GeSe in R-3m, rhombohedral was studied in r²SCAN+rVV10, where its theoretical density equals 5.09 g/cm3, its decomposition energy (negative if stable) equals 49 meV per atom and its E_coh per atom equals 3.57 eV/atom. Experiment gives GeSe (Pnma) a density of 5.6 g/cm³ and a cohesive energy of 642 kJ/mol (heats of formation).
Within HSE06, CaSnSe2 in P4/mmm, tetragonal is found to have a theoretical density of 4.89 g/cm3 and a decomposition energy (negative if stable) of 20 meV per atom.
Within r2SCAN, ZrTiO4 in P2/c is found to have a theoretical density of 5.30 g/cm3, a decomposition energy (negative if stable) of 5 meV per atom and an E_coh per atom of 7.15 eV/atom. Experiment gives ZrTiO4 (orthorhombic, Pbcn) a density of 5.15 g/cm³ (theoretical density from unit cell).
In2Se2S in P61 was studied in r²SCAN+rVV10, where its theoretical density equals 5.04 g/cm3, its decomposition energy (negative if stable) equals 13 meV per atom and its E_coh per atom equals 3.43 eV/atom.
Within r²SCAN+rVV10, ordered Mg0.5Cd1.5GeTe1.5Se1.5 in R3m, rhombohedral is found to have a theoretical density of 5.47 g/cm3, a decomposition energy (negative if stable) of 40 meV per atom and an E_coh per atom of 3.02 eV/atom.
6R-TaS2 in R3m, rhombohedral was studied in r²SCAN+rVV10, where its theoretical density equals 7.01 g/cm3, its decomposition energy (negative if stable) equals 6 meV per atom, its E_coh per atom equals 6.03 eV/atom and its DOS at the Fermi level equals 0.47 per eV per atom. In the lab, TaS2 (phase not stated) shows a density of 6.86 g/cm³ and a cohesive energy of 5.87 eV per atom.
Within r2SCAN, Zn2GaGeI3 in Pmm2, orthorhombic is found to have a theoretical density of 4.82 g/cm3, a decomposition energy (negative if stable) of 76 meV per atom and an E_coh per atom of 2.30 eV/atom.
Within r2SCAN, Ag3PbGe4P6 in Fmm2, orthorhombic is found to have a theoretical density of 5.78 g/cm3, a decomposition energy (negative if stable) of -1 meV per atom and an E_coh per atom of 3.43 eV/atom.